Calculated properties

| compound | case | method | remark | result |
|---|---|---|---|---|
| Ru(0001) (clean surface) | reaction [C6H5N]H* + Hf(OtBu)4 → [C6H5N]Hf(OtBu)3* + tBuOH (Hf(OtBu)4 = tetrakis(tert-butoxo)hafnium) at a full inhibitor layer of aniline (bound by aniline → C6H6N* + ½ H2; 1.9 per nm²), supercell area 1.57 nm², p_gas = 10 Pa | transition-state theory on r2SCAN+rVV10 | not checked against measurements; with estimated vibrations | lg(r_net / s⁻¹) per site, competing pathways excluded, T = 150 °C 3.4; lg(r_net / s⁻¹) per site, competing pathways excluded, T = 250 °C 1.9; lg(r_net / s⁻¹) per site, competing pathways excluded, T = 350 °C 0.8 |
| Co(0001) (clean surface) | reaction Mo(NtBu)2(NMe2)2 → C12H29MoN4* + H* (by C-H scission; Mo(NtBu)2(NMe2)2 = bis(tert-butylimido)bis(dimethylamido)molybdenum), supercell area 1.47 nm², p_gas = 10 Pa | transition-state theory on optB88-vdW//r2SCAN+rVV10 | r2SCAN+rVV10 missed its lab check on sticking probabilities; assumes that the H is carried off; with estimated vibrations | lg(r_net / s⁻¹) per site, competing pathways excluded, T = 150 °C 4.1; lg(r_net / s⁻¹) per site, competing pathways excluded, T = 250 °C 4.1; lg(r_net / s⁻¹) per site, competing pathways excluded, T = 350 °C 4.1; lg(r_net / s⁻¹) per site, competing pathways excluded, T = 450 °C 4.0 |
| Cl-passivated Si(100)-2×1 with each dimer atom bonded to one Cl | reaction Hf(MeCp)2Me(OMe) → HfC13H17O(Cl)* + CH3* (in which the surface's Si-Cl bond parts, with what it took from the surface in brackets; Hf(MeCp)2Me(OMe) = methoxo(methyl)bis(methylcyclopentadienyl)hafnium), supercell area 1.18 nm², p_gas = 10 Pa | transition-state theory on rev-vdW-DF2//r2SCAN+rVV10 | this method missed its lab check on sticking probabilities; a product has no bond to the surface, and might desorb; with estimated vibrations | lg(r_net / s⁻¹) per site, competing pathways excluded, T = 150 °C -17.1; lg(r_net / s⁻¹) per site, competing pathways excluded, T = 250 °C -14.4; lg(r_net / s⁻¹) per site, competing pathways excluded, T = 350 °C -12.5; lg(r_net / s⁻¹) per site, competing pathways excluded, T = 450 °C -11.1 |
| Cu(111) (clean surface) | reaction Ru(PhEt)(Et-chd) → Ru(PhEt)* + Et-chd* (Ru(PhEt)(Et-chd) = (1-ethyl-1,4-cyclohexadiene)(ethylbenzene)ruthenium) at a full inhibitor layer of aniline (bound by aniline → C6H6N* + ½ H2; 5.4 per nm²), supercell area 1.48 nm², p_gas = 10 Pa | transition-state theory on r2SCAN+rVV10 | not checked against measurements; a surface atom is drawn up, over an unknown barrier; from a constrained structure, not a true saddle; the final products' energy is unknown; with estimated vibrations | lg(r_net / s⁻¹) per site, competing pathways excluded, T = 150 °C -38.9; lg(r_net / s⁻¹) per site, competing pathways excluded, T = 250 °C -31.4; lg(r_net / s⁻¹) per site, competing pathways excluded, T = 350 °C -26.2 |
| methylated amorphous SiO2 (a model of SiOCH), with 2.8 Si-CH3 and 1.4 OH per nm² | reaction [C2H3O2]* + Ru(PhEt)(Et-chd) → [C2H3O2]Ru(PhEt)* + Et-chd (Ru(PhEt)(Et-chd) = (1-ethyl-1,4-cyclohexadiene)(ethylbenzene)ruthenium) at a full inhibitor layer of acetic acid (bound by AcOH + OH* → C2H3O2* + H2O; 0.7 per nm²), 1.45 nm² cell, gas at 10 Pa | transition-state theory on r2SCAN+rVV10 | not checked against measurements; crowded by its periodic images; no saddle was found; one patch of a glass that a learned potential made; the products lie above the transition state; the slab may have a lower form; with estimated vibrations | lg(r_net / s⁻¹) per site, competing pathways excluded, T = 150 °C -27.4; lg(r_net / s⁻¹) per site, competing pathways excluded, T = 250 °C -21.3; lg(r_net / s⁻¹) per site, competing pathways excluded, T = 350 °C -17.2 |
| amorphous Si3N4 with 4.3 NH2 and 4.3 NH per nm² | reaction N-H* + HfCl4 → N-HfCl3* + HCl at a full inhibitor layer of phenol (bound by phenol → C6H5O* + H*; 1.7 per nm²), less one molecule per cell,, 1.16 nm² cell, gas at 10 Pa | transition-state theory on r2SCAN+rVV10 | not checked against measurements; its edge-sharing tetrahedra may be unusually reactive; one patch of a glass that a learned potential made; the slab has a lower form; with estimated vibrations | lg(r_net / s⁻¹) per site, competing pathways excluded, T = 150 °C 2.9; lg(r_net / s⁻¹) per site, competing pathways excluded, T = 250 °C 4.1; lg(r_net / s⁻¹) per site, competing pathways excluded, T = 350 °C 4.1 |
| amorphous HfO2 with 6.7×10¹⁴ OH/cm² | reaction O-H* + Hf(NMe2)4 → O-Hf(NMe2)3* + HNMe2 (Hf(NMe2)4 = tetrakis(dimethylamido)hafnium) at a full inhibitor layer of 1-octanethiol (bound by OctSH + OH* → C8H17S* + H2O; 4.2 per nm²), supercell area 1.19 nm², p_gas = 10 Pa | transition-state theory on HSE06-D3(BJ)//r2SCAN+rVV10 | not checked against measurements; from a constrained structure, not a true saddle; one patch of a glass that a learned potential made; the final products' energy is unknown; with estimated vibrations | lg(r_net / s⁻¹) per site, competing pathways excluded, T = 150 °C -56.4; lg(r_net / s⁻¹) per site, competing pathways excluded, T = 250 °C -46.7; lg(r_net / s⁻¹) per site, competing pathways excluded, T = 350 °C -40.0 |
| bare TiN(100) | reaction [C2H5S]* + Ru(EtCp)2 → EtCp* + [C2H5S]Ru(EtCp) (Ru(EtCp)2 = bis(ethylcyclopentadienyl)ruthenium) at a full inhibitor layer of diethyl sulfide (bound by Et2S → C2H5S* + C2H5*; 2.2 per nm²), 1.78 nm² cell, gas at 10 Pa | transition-state theory on r2SCAN+rVV10 | not checked against measurements; an unconfirmed saddle; the product can fall back, so it assumes a further step that takes 1 s; the separated products may be too high; with estimated vibrations | lg(r_net / s⁻¹) per site, competing pathways excluded, T = 150 °C -21.7; lg(r_net / s⁻¹) per site, competing pathways excluded, T = 250 °C -20.1; lg(r_net / s⁻¹) per site, competing pathways excluded, T = 350 °C -17.1 |